Crystal  Symmetry  Functional  Result
La6Pt2Se3S  C2/m  r²SCAN+rVV10  average interband dielectric loss factor ε″ over the 800–2500 nm band 22
C11H18Cl2N4OPdS  No. 2  r²SCAN+rVV10 shifted to the HSE06 gap  direct absorption onset at α = 1 μm⁻¹ 4.72 eV; calculated energy difference ΔE (absorption onset minus band gap) 0.06 eV; direct absorption onset at α = 10 μm⁻¹ 5.21 eV; direct-transition absorption coefficient α(589 nm) 0.00 per μm; ideal solar conversion efficiency of a 0.5 micron thick PV cell without phonon-assisted absorption 0.0 %
CsAgPuCl6  No. 163  r²SCAN+U  magnetic moment on the plutonium atom 3.89 μB
Y3Ga3Ge  No. 44  r²SCAN  logarithmic volume derivative of the magnetic moment -1.55; bulk modulus (K) 76.5 GPa
Rb2Ni2CoS4  Fmmm  r²SCAN  magnetic moment on the cobalt atom 1.05 μB
CeNpSbN2  No. 107  r²SCAN  net spin moment with SOC 2.31 μB per formula unit
KGaZrCl6  No. 102  r²SCAN+rVV10  electric field gradient Vzz at K 0.037 ×10²¹ V/m²; EFG asymmetry parameter η at the K site 0.55; abs(CQ) for K 0.055 MHz; maximum potassium nuclear quadrupole resonance (NQR) frequency 0.029 MHz; electric field gradient Vzz at Ga -1.40 ×10²¹ V/m²; EFG asymmetry parameter η at the Ga site 0.87
Sr2Ir4Ga3Sn  No. 115  r²SCAN  average Bader volume per Sr atom 17.5 Å³; average Bader volume per Ir atom 25.3 Å³; average Bader volume per Ga atom 14.4 Å³; average Bader volume per Sn atom 18.9 Å³
Li2CoCr2O6  No. 12  r²SCAN+U  density of states at the Fermi level 0.22 per eV per atom
CeYAl2O6  No. 44  HSE  calculated direct gap Eg^dir 3.50 eV
PdCu2Au9  No. 123  r²SCAN  formation energy per atom -0.04 eV per atom
LaInS3  No. 62  r²SCAN  me* along b 0.36 m0; electron mass parallel to the a-axis 0.91 m0; electron mass parallel to the c-axis 0.92 m0